First-principles data

crystal	space group	case	method	result
AlNaSi	P4/nmm	-	DFT-LDA	electronic DOS in a window of about ±0.2 eV centered on the Fermi energy 0.145 states/eV per atom
Ag<sub>4</sub>Au<sub>5</sub>	I4/mmm	-	HSE12s	electronic DOS in a window of about ±0.2 eV centered on the Fermi energy 0.226 states/eV per atom
Fe4Ni5	I4/mmm	(100) surface, 11.3 Å film	HISS	electronic DOS in a window of about ±0.2 eV centered on the Fermi energy 0.147 states/eV per atom; spin polarization near E<sub>F</sub> 29.31 %; maximum site-projected spin moment 3.343 Bohr magnetons
Ni4Al	Imma	(100) surface, 7.6 Å film	HSE	electronic DOS in a window of about ±0.2 eV centered on the Fermi energy 0.216 states/eV per atom; spin polarization near E<sub>F</sub> 20.73 %; maximum site-projected spin moment 0.978 Bohr magnetons
TiTaMoRh	F-43m	-	HSEsol+SOC	electronic DOS in a window of about ±0.2 eV centered on the Fermi energy 0.257 states/eV per atom; average band velocity magnitude at E<sub>F</sub> 4.364 10⁵ m/s
Zn<sub>4</sub>Ag	Immm	(0 0 1) surface plane, film thickness 20.4 Å	GGA-PBEsol	electronic DOS in a window of about ±0.2 eV centered on the Fermi energy 0.340 states/eV per atom
AlZn<sub>2</sub>Cu<sub>5</sub>	I4/mmm	-	r²SCAN	electronic DOS in a window of about ±0.2 eV centered on the Fermi energy 0.260 states/eV per atom
InCu<sub>2</sub>Hf	Fm-3m	(1 1 0) surface plane, film thickness 8.9 Å	DFT-LDA	electronic DOS in a window of about ±0.2 eV centered on the Fermi energy 0.477 states/eV per atom
SnCa<sub>2</sub>Ba	Cmcm	(1 1 0) surface plane, film thickness 9.5 Å	r²SCAN	electronic DOS in a window of about ±0.2 eV centered on the Fermi energy 0.810 states/eV per atom
HfBe<sub>2</sub>	P6/mmm	(11-20) surface plane, film thickness 3.8 Å	HSE	electronic DOS in a window of about ±0.2 eV centered on the Fermi energy 0.602 states/eV per atom
Sc7Rh2Se2	Imm2	(010) surface, 21.0 Å film	vdW-DF3-opt2	electronic DOS in a window of about ±0.2 eV centered on the Fermi energy 0.936 states/eV per atom
γ-Ni<sub>3</sub>Mo	-	(0 0 1) surface plane, film thickness 13.2 Å	HSE	electronic DOS in a window of about ±0.2 eV centered on the Fermi energy 0.436 states/eV per atom